| formula | system | method | remark | Rh–H bond length [Å] | minimum bond distance r_min(Rh–Rh) [Å] | longest Rh–Rh bond length [Å] |
|---|---|---|---|---|---|---|
| clean Rh(111) | surface Rh atom (bonded to H and 9 Rh; level with the adsorbate-free surface's top heavy atom; one of 2 alike) beside reacted MeSH (split into CH3S (on Rh) and H (on Rh)), coverage 1.01 per nm² | r²SCAN+rVV10 | other products may be lower | 1.85 | 2.64 | 2.74 |